First-principles data

reaction Ru(C2H5)Cp(CO)2* → Ru(cyclo[CCHCHCHCH])(C2H5)(CO)2* + H* on Ru(0001) precovered with 3.1 C2H5 per nm², 1.59 nm² surface supercell / harmonic transition-state theory on optB88-vdW//rev-vdW-DF2 (remark: the same calculation in rev-vdW-DF2 missed its lab check on clean surfaces' barriers; may be too fast, as any rise to the separated fragments isn't counted) / log10 of the rate constant of the forward reaction in s⁻¹ at 200 °C 7.2 / log10 of the rate constant of the forward reaction in s⁻¹ at 300 °C 8.2 / log10 of the rate constant of the forward reaction in s⁻¹ at 400 °C 8.9 / log10(reaction probability per collision from the gas) at 300 °C, site blocking by the layer ignored 0.0